{"compound": "amorphous oxide with a metal composition of In:Ga:Zn = 4:1:1", "system": "O atom (of a hydroxyl; neighbours In at 2.22 Å (which has 6 O), In at 2.28 Å (5 O), In at 2.30 Å (5 O); H at 1.007 Å; 1.01 Å from the defect) at interstitial H (charge +1; as a hydroxyl; nearest metals In at 2.7 Å, Ga at 2.7 Å, In at 2.7 Å, In at 2.8 Å and In at 2.9 Å)", "method": "LAK ΔSCF on r2SCAN geometries", "remark": "a learned potential made the glass; without the cell's charged background, about 0.2 eV higher per unit of positive charge", "core-electron binding energy shift ΔCEBE of O 1s from the O mean in the defect-free film [eV]": 1.98}